DFT results

diamond cubic Si in Fd3̄m, S_Si, defect charge +2, carrier-phonon scattering not included by r2SCAN + T-matrix and Boltzmann transport (remark: this method missed its lab check on dopants that give free carriers) -> lattice thermal conductivity at 300 K for a defect concentration of 1 × 10¹⁷ cm⁻³ 165 W m⁻¹ K⁻¹, lattice thermal conductivity at 300 K for a defect concentration of 1 × 10¹⁸ cm⁻³ 164 W m⁻¹ K⁻¹, lattice thermal conductivity κ_l (300 K, 1e19 defects/cm³) 158 W m⁻¹ K⁻¹, 300 K lattice thermal conductivity at a defect density of 1E20 cm-3 124 W m⁻¹ K⁻¹, phonon heat conductivity for 1 × 10²¹ defects per cubic centimeter at 300 K 65.5 W m⁻¹ K⁻¹
bare Ru(0001), bis(ethylcyclopentadienyl)ruthenium adsorbed on a full inhibitor layer of diethyl disulfide (bound by Et2S2 → 2 C2H5S*; 2.5 per nm²), less one molecule per cell,, 1.57 nm² cell by r2SCAN+rVV10 (remark: not checked against measurements) -> molecular ΔE_ads (negative for binding) -1.31 eV